formula, method, shortest C–Rh bond length between adsorbate and surface [Å], shortest O–Rh bond length between adsorbate and surface [Å], d_C–H of the adsorbed species [Å], maximum C–C bond distance in the adsorbate [Å], d_C–O of the adsorbed species [Å]
adsorbed CHCCHCCHO on Rh(100), rev-vdW-DF2, 1.98, 2.16, 1.10, 1.47, 1.35